DFT results

the reaction AlH3(N(CH3)3)* → AlH3* + N(CH3)3* on Ru(0001) precovered with 11.8 F per nm², 1.02 nm² cell
functional: optB88-vdW//rev-vdW-DF2
remark: the same calculation in rev-vdW-DF2 missed its lab check on clean surfaces' barriers; any barrier to entering the layer is left out; only an estimate, as no saddle converged
energy of the transition state relative to the gas-phase reactant: -1.49 eV